First-principles data

| Formula | Symmetry | System | Theory | Result |
|---|---|---|---|---|
| Co2 O5 Sr2 | No. 123 | - | DFT (PBE) | cell parameter a 5.527 Å; c 3.682 Å; calculated density 5.509 g/cm^3; mean distance to the closest neighbouring atom 2.021 Å |
| Al1 Co2 Ti1 | No. 123 | -0.8% strain applied along the [001] axis | DFT (PBEsol) | cell parameter a 2.938 Å; c 5.564 Å; calculated density 6.663 g/cm^3; mean distance to the closest neighbouring atom 2.499 Å; minimum distance from Ti to its nearest neighbors 2.497 Å; maximum distance from Ti to its first-shell neighbors 2.938 Å |